[optPBE-vdW] Ge2C (space group I-4m2, No. 119): DOS within ~0.2 eV of EF = 0.043 states/eV per atom
[mBEEF] InBa2O4 (space group I4/mmm, No. 139), (100)-oriented surface, 10.5 Å film: DOS within ~0.2 eV of EF = 1.236 states/eV per atom
[r²SCAN] Zr2Ge, (100)-oriented slab, about 10 Å thick, with Hf for the outermost Zr: DOS within ~0.2 eV of EF = 1.007 states/eV per atom
[optB88-vdW] La5Ir2 (space group C2/c), (001) surface, 3.6 Å film: DOS within ~0.2 eV of EF = 1.354 states/eV per atom
[r2SCAN+SOC] Mg4Pt5Al (space group P4/mmm), (101) surface, 8.6 Å film: DOS within ~0.2 eV of EF = 0.292 states/eV per atom
[WC] Nb2Ti3 (space group I4/mmm, No. 139), (001)-oriented surface, 21.8 Å film: DOS within ~0.2 eV of EF = 1.748 states/eV per atom
[WC] Ba2NiZn (space group R3m), (11-20) surface, 4.3 Å film: DOS within ~0.2 eV of EF = 0.450 states/eV per atom
[PBEsol] Al (space group Fm-3m), (001) surface, 6.0 Å film: DOS within ~0.2 eV of EF = 0.451 states/eV per atom